First-principles data

Task: estimate the PBEsol result for a Cr interstitial in 4H-SiC (lowest-energy structure on the migration pathway) (remark: the supercell may bias an open shell's anisotropy; not checked against measurements).
Answer: minimum eigenvalue of the elastic dipole tensor P(q = +1), electron chemical potential at the VBM (positive for a defect that expands the host) 1.3 eV, second-largest principal value of the elastic dipole tensor P$_{ij}$ at q = +1 with the Fermi level at the valence band edge (positive sign for expansion) 14.6 eV and largest principal value of the elastic dipole tensor in charge state +1 with the Fermi level at the VBM (positive for lattice expansion) 14.6 eV

Task: estimate the DD-r²SCAN result for In on Si's site next to interstitial Fe in diamond cubic Si (Fd-3m) (in its lowest form at each charge).
Answer: lowest principal value of the force dipole tensor at defect charge q = 0 (positive when it dilates the crystal) 7.6 eV, P$_{2}$ (q = 0), elastic dipole tensor eigenvalue with P$_{1}$ ≤ P$_{2}$ ≤ P$_{3}$ (positive for expansion) 10.2 eV and P$_{1}$ in the 0 charge state (elastic dipole principal values ordered P$_{1}$ ≥ P$_{2}$ ≥ P$_{3}$, positive for dilatation of the crystal) 10.7 eV

Task: estimate the DD-r²SCAN result for interstitial W in monoclinic HfO2 (P21/c) (in its lowest form at each charge) (remark: the supercell may bias an open shell's anisotropy; not checked against measurements).
Answer: minimum eigenvalue of the elastic dipole tensor P(q = +1), electron chemical potential at the VBM (positive for a defect that expands the host) 14.4 eV, second-largest principal value of the elastic dipole tensor P$_{ij}$ at q = +1 with the Fermi level at the valence band edge (positive sign for expansion) 18.0 eV and largest principal value of the elastic dipole tensor in charge state +1 with the Fermi level at the VBM (positive for lattice expansion) 28.4 eV

Task: estimate the HSE06 result for a C interstitial in zinc-blende GaAs (lowest formation energy configuration for each q) (remark: the spin is unsure).
Answer: lowest principal value of the force dipole tensor at defect charge q = 0 (positive when it dilates the crystal) -0.5 eV, P$_{2}$ (q = 0), elastic dipole tensor eigenvalue with P$_{1}$ ≤ P$_{2}$ ≤ P$_{3}$ (positive for expansion) 7.3 eV and P$_{1}$ in the 0 charge state (elastic dipole principal values ordered P$_{1}$ ≥ P$_{2}$ ≥ P$_{3}$, positive for dilatation of the crystal) 12.4 eV